Calculated properties

Crystal	Space group	System	Theory	Remark	²⁹Si isotropic hf coupling (A$_{xx}$ + A$_{yy}$ + A$_{zz}$)/3 [MHz]	b(²⁹Si) (A∥ = a + 2b) [MHz]
4H-SiC	-	complex of a S-on-C substitution and F in an interstitial position, 4H polytype, charge 0, spin 1/2, on the hexagonal site of C, about Cs symmetry, nucleus: Si with 4 C at 1.88 to 1.89 Å, 2.73 Å from the atom with the most spin	r2SCAN on HSE06 geometries	probably depends on the cell's size; the isotropic part lacks core polarization	5.58	-2.11
diamond cubic Si	Fd-3m	Au on Si's site next to Ge on Si's site, charge 0, spin 3/2, about C3v symmetry, nucleus: Si with 3 Si at 2.35 Å and 1 Ge at 2.38 Å, 3.96 Å from the atom with the most spin, mean of 3 alike	DFT-HSE06	the ground state is unsure; the isotropic part lacks core polarization	-3.12	-1.53
β-Si$_3$N$_4$	-	Hg-on-Si substitution, charge +1, spin 3/2, about C1 symmetry, nucleus: Si with 4 N at 1.71 to 1.74 Å, 3.66 Å from the atom with the most spin	DFT-HSE06	the ground state is unsure; the isotropic part lacks core polarization	8.94	0.16